Computed values

| Formula | Symmetry | System | Functional | Remark | Result |
|---|---|---|---|---|---|
| a-Si₂N₂O slab carrying 1.7 NH₂, 3.4 OH and 3.4 NH per nm² of surface | - | etch step (*NH)2(*O)SiF + H2O(g) → (*NH)(*O)SiF(OH) + *NH2 (H2O breaking the Si-N back bond), at the Si that starts bonded to F at 1.59, O at 1.64, N at 1.69 and N at 1.71 Å, whose 1.71 Å bond breaks, 1.18 nm² cell | r²SCAN+rVV10 | one patch of a glass that a learned potential made; one site of one small amorphous model; the surface is metastable, as it has a lower form | Si-O distance at the transition state (a bond that the reaction forms) 2.02 Å; N-H distance at the transition state (a bond that the reaction forms) 1.22 Å; oxygen–hydrogen separation in the transition state for the bond that breaks 1.29 angstrom; silicon–nitrogen separation in the transition state for the bond that breaks 1.84 angstrom; lower-bound value of the transition structure's imaginary frequency 990 cm-1 |
| orthorhombic (oIII, Pca2_1) ZrO₂ with 3.12% of its oxygen sites left vacant without charge compensation | - | (111) film at 0% biaxial strain, Zr32O62 cell, single domain, axis 1 the long one and 3 along the polarization as counted from fluorite | LDA | not checked against measurements | stiffness matrix element C44 86 GPa; stiffness matrix element C55 95 GPa; stiffness matrix element C66 131 GPa |
| amorphous indium gallium zinc oxide with an atomic ratio of In:Ga:Zn = 1:3:2 | - | Zn atom (neighbours O at 1.93, 2.04 and 2.08 Å; H at 1.58 Å; nearest metal Ga at 2.92 Å; 1.58 Å from the defect) at an O vacancy holding one H (charge -1; as H on metal; the missing O was bonded to 2 Ga and 1 Zn; nearest metals Zn at 1.9 Å, Ga at 2.0 Å, Ga at 2.7 Å, Ga at 3.2 Å and In at 3.4 Å) | HSE06 on r²SCAN geometries | such values missed their lab check; a learned potential made the glass; metals trap two of the electrons, and in HSE06 such forms are almost never as stable as charge +1 | ⁶⁷Zn quadrupole coupling constant (C_Q) 27.4 MHz; asymmetry parameter η of the electric field gradient tensor 0.79 |
| reaction Al(Cp)* → Al* + (Cp)* on Al-terminated γ-TiAl(110) | - | - | rev-vdW-DF2 | - | Al-C separation at the saddle point for the dissociating bond 3.08 angstrom; imaginary frequency of the transition state (magnitude, rigid slab) 43 cm-1; q_Bader(ads) at the TS -0.83 e; zero-point energy correction to the forward activation energy -0.05 eV |
| diamond cubic Si | Fd-3m | Mg on Si's site, in its lowest form at each charge | HSE06 | the spin is unsure | defect level E(+1/0) − E_v, hydrostatic strain with ΔV/V₀ = -1.5% 0.215 eV; defect level E(+1/0) − E_v, hydrostatic strain with ΔV/V₀ = +1.5% 0.231 eV; defect level (+1/0) above E_v with -2% biaxial strain in the (001) plane, in the energetically preferred orientation 0.029 eV; defect level (+1/0) above E_v with +2% biaxial strain in the (001) plane, in the energetically preferred orientation 0.021 eV; ε(+1/0) − E_VBM for the lowest-energy orientation under [110] uniaxial stress at -1% strain 0.119 eV; ε(+1/0) − E_VBM for the lowest-energy orientation under [110] uniaxial stress at +1% strain 0.140 eV |
| reaction Ti(Cp)* + H* → Ti* + CpH* on Si-terminated TiSi(210) (axes b < c < a) | - | - | RPBE//rev-vdW-DF2 | this method puts whole depositions too far uphill | reaction energy E_rxn, non-interacting separate adsorbates 2.44 eV |
| HN(CH₃)₂ on Mo(110) | - | - | rev-vdW-DF2 | - | ΔZPVE on adsorption 0.05 eV; net Bader charge of the adsorbate 0.00 e; adsorption-induced work function shift Δφ for a surface area of 1.12 nm² per adsorbate -0.86 eV; highest-frequency harmonic mode of the adsorbate 3277 cm-1 |
| amorphous Al₂O₃ film surface with an areal OH density of 7.2/nm² | - | Mo(CO)6 adsorbed on a full inhibitor layer of hexafluoroacetylacetone (enol) (bound by Hhfac + OH* → C5HO2F6* + H2O; 2.7 per nm²), less one molecule per cell,, 1.11 nm² cell | transition-state theory on optB88-vdW//r²SCAN+rVV10 | not checked against measurements; one patch of a glass that a learned potential made; the slab has a lower form; with estimated vibrations | Arrhenius activation energy of molecular desorption at 250 °C 0.59 eV; 150 °C rate constant for desorption as the intact molecule, as log10(k/s⁻¹) 9.3; 250 °C rate constant for desorption as the intact molecule, as log10(k/s⁻¹) 10.7; 350 °C rate constant for desorption as the intact molecule, as log10(k/s⁻¹) 11.6 |
| amorphous SiC:H dielectric whose H atomic fraction is 42% (represented by Si₄₀C₄₄H₆₀) | - | one CH4 molecule, at one cell's bottleneck, centred 1.52 Å from the nearest atom of the undisturbed glass, closest contact H to H 1.77 Å, at the transition state | r²SCAN+rVV10 | the glass is a bond-switching model; a lower path may be missing | harmonic wavenumber ν̃ of the 7th highest guest mode in a rigid glass matrix 1350 cm-1; harmonic wavenumber ν̃ of the 8th highest guest mode in a rigid glass matrix 1330 cm-1; harmonic wavenumber ν̃ of the 9th highest guest mode in a rigid glass matrix 1320 cm-1; harmonic wavenumber ν̃ of the 10th highest guest mode in a rigid glass matrix 550 cm-1; harmonic wavenumber ν̃ of the 11th highest guest mode in a rigid glass matrix 430 cm-1; harmonic wavenumber ν̃ of the 12th highest guest mode in a rigid glass matrix 330 cm-1 |
| the gas-phase dissociative ionization e⁻ + Ta(OH)3 → Ta(OH)2⁺ + OH + 2 e⁻ | - | - | ωB97M-V//ωB97X-D3(BJ) | not checked against measurements; a ground state's spin is unsure | 0 K thermochemical threshold energy 12.31 eV |
| an extra Al atom in amorphous SiOₓ with x = 1.5 | - | Fermi level at mid-gap | r²SCAN+rVV10 on r²SCAN geometries | not checked against measurements; the glass is a bond-switching model; no lower charge was tried | lowest-energy charge state 0.00 e |
| substitutional Sn on the Se site in freestanding 1T-SnSe₂ monolayer | - | - | HSE06 | such values missed their lab check | ε(2−/1−) − E_v 2.09 eV; E_c − ε(2−/1−) -0.57 eV; ε(-1/-2) − E_vac -4.49 eV |